Simulation summary

According to rev-vdW-DF2//r2SCAN+rVV10, the reaction GeH2(g) + H* → GeH3* (insertion in a surface bond) at a surface Si atom at a step's edge on hydrogen-covered silicon (001)-2×1 surface containing nonrebonded SB steps (surface cell area 4.73 nm²) (remark: not checked against measurements) has an activation energy with respect to the adsorbed reactant of 0.31 eV, an apparent barrier referenced to separated reactants of -0.55 eV and a barrier for the reverse reaction of 1.27 eV.

According to HSE06-D3(BJ)//r2SCAN+rVV10, the reaction [C2H3O2]* + Ru(acac)3 → acac* + [C2H3O2]Ru(acac)2 (Ru(acac)3 = tris(acetylacetonato)ruthenium) at a full inhibitor layer of acetic acid (bound by AcOH + OH* → C2H3O2* + H2O; 0.7 per nm²) on methylated amorphous SiO2 (a model of SiOCH), with 2.8 Si-CH3 and 1.4 OH per nm² (1.45 nm² cell) (remark: not checked against measurements; a higher saddle may lie on the way; an unconfirmed saddle; crowded by its periodic images; one patch of a glass that a learned potential made; the slab may have a lower form) has an energy barrier with respect to the adsorbed state of 2.59 eV.